DFT results

2H-WSSe in P63mc by optB88-vdW (remark: doubtful: it includes the strain energy of another functional's geometry) => ΔE vs. P-6m2 order -7.509 meV/atom